Calculated properties

ZrCl4 [P2/c], (110) surface
functional: r2SCAN+rVV10
γ_surf: 0.12 J/m^2

(107) tetragonal intermetallic Fe₃Ir₄ surface [I4/mmm, tetragonal]
functional: DFT (r2SCAN)
γ_surf: 2.22 J/m^2

(110) orthorhombic MgN₂Si surface
functional: r2SCAN+rVV10
remark: may be polar
γ_surf: 2.61 J/m^2

orthorhombic zirconium copper germanide (Zr₂CuGe₄) [Amm2, orthorhombic], (113) surface plane
functional: DFT (r2SCAN)
γ_surf: 0.58 J/m^2

orthorhombic strontium palladium silicide (SrPd₄Si) [Pnma, orthorhombic], (111) surface plane
functional: DFT (r2SCAN)
γ_surf: 1.19 J/m^2

cubic zinc tantalum nitride (ZnTa₂N₄) [Fd3̄m, cubic], (100) surface plane, alternative termination
functional: DFT (r2SCAN)
remark: may be polar
γ_surf: 1.62 J/m^2

(041) orthorhombic intermetallic Th₂Cu₂Sn surface [Cmmm, orthorhombic]
functional: r2SCAN+rVV10
γ_surf: 1.43 J/m^2

(100) cubic intermetallic Zr₆Cu₇Zn₁₆ surface [Fm3̄m, cubic]
functional: DFT (r2SCAN)
γ_surf: 1.68 J/m^2

BaRu2O6 [P-31m], (10-12) surface
functional: DFT (r2SCAN)
γ_surf: 0.77 J/m^2

(100) triclinic intermetallic MnFe₄Ga surface [P1̄, triclinic]
functional: DFT (r2SCAN)
γ_surf: 2.00 J/m^2

Fe5Ge2 [R-3m], (11-26) surface
functional: r2SCAN+rVV10
γ_surf: 1.99 J/m^2

(010) gamma-Ca₂O₄Si surface [Pnma, orthorhombic]
functional: DFT (r2SCAN)
γ_surf: 1.20 J/m^2